Simulation summary

At the DFT (PBE) level, ordered Hf₀.₈Zr₀.₂N (R-3m) (+2% biaxial strain in the (010) plane) shows a N(E) within ~0.2 eV of EF of 0.311 states/eV per atom. According to DFT (LDA), ordered Mo₃Ga₀.₅Al₀.₅ (Pm-3) has a N(E) within ~0.2 eV of EF of 0.442 states/eV per atom. According to DFT (PBE), ordered CdS₀.₅Se₀.₅ (R-3m) (-1.6% biaxial strain in the (0001) plane) (remark: doubtful: the average over energy may be far from the value at the Fermi level itself, and can even change the other way) has a N(E) within ~0.2 eV of EF of 0.118 states/eV per atom. At the r2SCAN+rVV10 level, TiCrN₂ (P4/mmm) (+2.4% biaxial strain in the (110) plane) shows a N(E) within ~0.2 eV of EF of 0.306 states/eV per atom, a ⟨vF⟩ of 6.002 10⁵ m/s, a spin polarization around the Fermi energy of -17.10 % and a highest spin moment of any atom of 2.659 μB.